DFT results

When a full inhibitor layer of octylphosphonic acid (bound by OctPO3H2 + NH2* → PC8H18O3* + NH3) on a-Si3N4 with an areal density of 4.3 per nm² for NH2 and 4.3 per nm² for NH (1.16 nm² cell, 4.3 molecules per nm²) is calculated with HSE06-D3(BJ)//r2SCAN+rVV10 (remark: r2SCAN+rVV10 missed its lab check on layers' densities and losses; one patch of a glass that a learned potential made; the slab has a lower form), the average reaction energy per molecule is -1.78 eV and the adsorption reaction energy of the weakest-bound molecule in the layer (negative = exothermic) is -1.58 eV.

When a full inhibitor layer of butanethiol (bound by BuSH + NH2* → C4H9S* + NH3) on aminated m-HfO2(001) with 3.8 bridging NH2/nm² and 3.8 bridging OH/nm² (1.06 nm² cell, 3.8 molecules per nm²) is calculated with optB88-vdW//r2SCAN+rVV10 (remark: r2SCAN+rVV10 missed its lab check on layers' densities and losses; the slab has a lower form), the average reaction energy per molecule is -0.48 eV and the adsorption reaction energy of the weakest-bound molecule in the layer (negative = exothermic) is -0.64 eV.

When a full inhibitor layer of hexanethiol (bound by HexSH + OH* → C6H13S* + H2O) on a-SiO2 with a surface OH coverage of 4.1 per nm² (1.45 nm² cell, 3.4 molecules per nm²) is calculated with HSE06-D3(BJ)//r2SCAN+rVV10 (remark: r2SCAN+rVV10 missed its lab check on layers' densities and losses; one patch of a glass that a learned potential made; the full layer is unfavourable at 200 °C and 100 Pa; the slab has a lower form; this layer may not form), the average reaction energy per molecule is 0.06 eV and the adsorption reaction energy of the weakest-bound molecule in the layer (negative = exothermic) is 0.14 eV.

We ran ωB97M-V//r2SCAN+rVV10 on a full inhibitor layer of butanal (bound by butanal → C4H8O*) on amorphous Al2O3 with 7.2 OH per nm² (1.11 nm² cell, 4.5 molecules per nm²) (remark: r2SCAN+rVV10 missed its lab check on layers' densities and losses; one patch of a glass that a learned potential made; the slab has a lower form; this layer may not form) and found that its average reaction energy per molecule is -0.84 eV and its adsorption reaction energy of the weakest-bound molecule in the layer (negative = exothermic) is -1.02 eV.

We ran optB88-vdW//r2SCAN+rVV10 on a full inhibitor layer of 1,3-dimethylimidazol-2-ylidene (bound by IMe → C5H7N2* + ½ H2) on bare tungsten(110) (1.48 nm² cell, 3.4 molecules per nm²) (remark: r2SCAN+rVV10 missed its lab check on layers' densities and losses; the full layer is bonded otherwise than a lone molecule) and found that its average reaction energy per molecule is -2.30 eV and its adsorption reaction energy of the weakest-bound molecule in the layer (negative = exothermic) is -1.79 eV.

We ran rev-vdW-DF2//r2SCAN+rVV10 on a full inhibitor layer of pivalic acid (bound by tBuCOOH → C5H9O2* + ½ H2) on bare copper(111) (1.48 nm² cell, 3.4 molecules per nm²) (remark: r2SCAN+rVV10 missed its lab check on layers' densities and losses) and found that its average reaction energy per molecule is -0.67 eV and its adsorption reaction energy of the weakest-bound molecule in the layer (negative = exothermic) is -0.54 eV.

When a full inhibitor layer of bis(dimethylamino)dimethylsilane (bound by SiMe2(NMe2)2 → SiC4H12N* + C2H6N*) on clean (001) surface of C54-type TiSi2 (1.57 nm² cell, 1.3 molecules per nm²) is calculated with optB88-vdW//r2SCAN+rVV10 (remark: r2SCAN+rVV10 missed its lab check on layers' densities and losses; the slab has a lower form), the average reaction energy per molecule is -2.20 eV and the adsorption reaction energy of the weakest-bound molecule in the layer (negative = exothermic) is -2.27 eV.

When a full inhibitor layer of ethanethiol (bound by EtSH → C2H5S* + ½ H2) on bare molybdenum(110) (1.54 nm² cell, 5.9 molecules per nm²) is calculated with rev-vdW-DF2//r2SCAN+rVV10 (remark: r2SCAN+rVV10 missed its lab check on layers' densities and losses), the average reaction energy per molecule is -2.39 eV and the adsorption reaction energy of the weakest-bound molecule in the layer (negative = exothermic) is -1.91 eV.

We ran optB88-vdW//r2SCAN+rVV10 on a full inhibitor layer of ethanethiol (bound by EtSH → C2H5S* + ½ H2) on pristine TiN(100) (1.78 nm² cell, 5.0 molecules per nm²) (remark: r2SCAN+rVV10 missed its lab check on layers' densities and losses) and found that its average reaction energy per molecule is -1.32 eV and its adsorption reaction energy of the weakest-bound molecule in the layer (negative = exothermic) is -1.18 eV.

We ran optB88-vdW//r2SCAN+rVV10 on a full inhibitor layer of butanal (bound by butanal + H* → C4H9O*) on hydroxylated monoclinic ZrO2(-111) with 4.5 bridging OH nm⁻² (1.33 nm² cell, 3.0 molecules per nm²) (remark: r2SCAN+rVV10 missed its lab check on layers' densities and losses) and found that its average reaction energy per molecule is -1.41 eV and its adsorption reaction energy of the weakest-bound molecule in the layer (negative = exothermic) is -1.35 eV.

When a full inhibitor layer of butanethiol (bound by BuSH + OH* → C4H9S* + H2O) on amorphous WO3 with 4.1 OH/nm² (model of the native oxide on W) (1.46 nm² cell, 4.1 molecules per nm²) is calculated with r2SCAN+rVV10 (remark: this method missed its lab check on layers' densities and losses; one patch of a glass that a learned potential made; the full layer is unfavourable at 200 °C and 100 Pa; this layer may not form), the average reaction energy per molecule is 0.17 eV and the adsorption reaction energy of the weakest-bound molecule in the layer (negative = exothermic) is 0.37 eV.

When a full inhibitor layer of 1-octanethiol (bound by OctSH → C8H17S* + ½ H2) on bare ruthenium(0001) (1.57 nm² cell, 5.7 molecules per nm²) is calculated with rev-vdW-DF2//r2SCAN+rVV10 (remark: r2SCAN+rVV10 missed its lab check on layers' densities and losses), the average reaction energy per molecule is -2.54 eV and the adsorption reaction energy of the weakest-bound molecule in the layer (negative = exothermic) is -2.68 eV.

We ran ωB97M-V//r2SCAN+rVV10 on a full inhibitor layer of butanethiol (bound by BuSH + OH* → C4H9S* + H2O) on hydroxylated (0001) surface of hexagonal La2O3 with 10.0 OH groups per nm² (1.20 nm² cell, 5.8 molecules per nm²) (remark: r2SCAN+rVV10 missed its lab check on layers' densities and losses; the slab has a lower form) and found that its average reaction energy per molecule is -0.19 eV and its adsorption reaction energy of the weakest-bound molecule in the layer (negative = exothermic) is -0.07 eV.

When a full inhibitor layer of (dimethylamino)trimethylsilane (bound by SiMe3(NMe2) + H* → SiC3H9* + C2H7N) on Si(100)(2×1) saturated with one OH/H pair per dimer (all OH on one side of the row) (1.18 nm² cell, 3.4 molecules per nm²) is calculated with HSE06-D3(BJ)//r2SCAN+rVV10 (remark: r2SCAN+rVV10 missed its lab check on layers' densities and losses), the average reaction energy per molecule is -0.99 eV and the adsorption reaction energy of the weakest-bound molecule in the layer (negative = exothermic) is -1.06 eV.

We ran HSE06-D3(BJ)//r2SCAN+rVV10 on a full inhibitor layer of butanethiol (bound by BuSH + OH* → C4H9S* + H2O) on Cu2O(100) with 5.6 bridging OH/nm² (model of native copper oxide) (1.43 nm² cell, 5.6 molecules per nm²) (remark: r2SCAN+rVV10 missed its lab check on layers' densities and losses) and found that its average reaction energy per molecule is -1.57 eV and its adsorption reaction energy of the weakest-bound molecule in the layer (negative = exothermic) is -1.73 eV.